Computed values

With LDA, we obtain for TaW2S2Se4 (P3m1) a density of states within about 0.2 eV of the Fermi level of 0.466 states/eV per atom.

With GGA-PBEsol, we obtain for In4PSb3 (R3m) a density of states within about 0.2 eV of the Fermi level of 0.052 states/eV per atom.

Calculations on Sc5SbTe4 (Immm) with HSE06 yield a density of states within about 0.2 eV of the Fermi level of 0.526 states/eV per atom.

With GGA-PBEsol, we obtain for Ag$_{5}$Pt (P$\bar{6}$2m) a density of states within about 0.2 eV of the Fermi level of 0.319 states/eV per atom.

With r²SCAN, we obtain for FeCo5Al2 (I4/mmm) a density of states within about 0.2 eV of the Fermi level of 0.425 states/eV per atom, a spin polarisation near the Fermi level of -27.91 % and a largest spin moment on one atom of 3.031 μB.

With HSE06, we obtain for ordered PbSi$_{0.25}$Ge$_{0.75}$ (R3m) a density of states within about 0.2 eV of the Fermi level of 0.284 states/eV per atom.

With r²SCAN, we obtain for Ga$_{5}$Ni$_{2}$Pt$_{2}$Ru (P4mm) a density of states within about 0.2 eV of the Fermi level of 0.387 states/eV per atom.

With LDA, we obtain for simple cubic tin a density of states within about 0.2 eV of the Fermi level of 0.535 states/eV per atom and a mean Fermi velocity of 13.91 10⁵ m/s.